{"formula": "cubic TlAt", "sg": "Fm-3m, #225", "xc": "HSE06 hybrid DFT", "formation energy [eV/atom]": -0.6}
{"formula": "tetragonal FeGaAs2O8", "sg": "I-4, #82", "xc": "r2SCAN+U", "density [g/cm³]": 3.30, "energy above competing phases [meV/atom]": 32}
{"formula": "orthorhombic PdPt2Si", "sg": "Pnma, #62", "xc": "r2SCAN meta-GGA", "shear modulus [GPa]": 43, "Young's modulus [GPa]": 119}
{"formula": "orthorhombic Ag2SrGeS4", "sg": "I222, #23", "case": "carriers: holes", "xc": "HSE06 with spin-orbit coupling where it matters, at 300 K", "density-of-states mass of the holes in HSE06 [mₑ]": 0.46}
{"formula": "LaDyO2Cl2", "sg": "P4/nmm", "xc": "r2SCAN+rVV10", "shear modulus [GPa]": 40, "Young's modulus [GPa]": 104}
{"formula": "monoclinic Pd4LaBaRa2", "sg": "Pm, #6", "xc": "r2SCAN meta-GGA", "formation energy [eV/atom]": -0.6}
{"formula": "tetragonal Sn5InBeMg2Cu11Te20", "sg": "I-4, #82", "xc": "r2SCAN+rVV10", "shear modulus [GPa]": 22, "Young's modulus [GPa]": 57}
{"formula": "rhombohedral CaC6", "xc": "RPA on RPBE's orbitals, for r2SCAN+rVV10's lowest face", "surface energy by the RPA [J/m²]": 0.40}